We ran DFT-PBE on TlYbI3 (space group Cmcm) and found that its calculated band gap E_g is 0.6 eV.
When Li3Mg2TaO6 (space group Fddd) is calculated with r²SCANh, the calculated band gap E_g is 5.9 eV.
We ran r²SCAN+D4 on LiOH·H2O (space group Cmc21) and found that its calculated band gap E_g is 5.1 eV.
We ran DFT-HSE06 on KSiBO4 (space group P-6) and found that its calculated band gap E_g is 7.0 eV.
We ran DFT-HSE06 on NiMnI2 (space group P-4m2) and found that its calculated band gap E_g is 1.6 eV.
When Rb3CuC4 (space group I4/mmm) is calculated with DD-r²SCANH with spin-orbit coupling, the calculated band gap E_g is 5.1 eV.
We ran DFT-HSE06 on Ga3AsS3 (space group Cm) and found that its calculated band gap E_g is 1.8 eV.
When K3LiBe2F8 (space group P-3m1) is calculated with DD-r²SCANH, the calculated band gap E_g is 13.8 eV.
We ran DFT-HSE06 on Cd2InTaO6 (space group P21/c) and found that its calculated band gap E_g is 3.8 eV.
When CsTlSn2Te6 (space group P1) is calculated with HSEsol, the calculated band gap E_g is 1.5 eV.
When ScAl(OH)6 (space group Pc) is calculated with DD-r²SCANH, the calculated band gap E_g is 9.0 eV.
When LiAcZrO4 (space group P4/nmm) is calculated with DFT-HSE06, the calculated band gap E_g is 4.8 eV.
We ran r²SCAN+U on Li2VCl4 (space group Imma) and found that its calculated band gap E_g is 3.2 eV.
We ran DFT-HSE06 on NaRaSF (space group P4/nmm) and found that its calculated band gap E_g is 4.0 eV.
We ran DFT-HSE06 on SrAl2Se4 (space group Cccm) and found that its calculated band gap E_g is 4.1 eV.
We ran DFT-r2SCAN on LiFeO2 (lithium iron(III) oxide) (space group I-42d) and found that its calculated band gap E_g is 2.6 eV.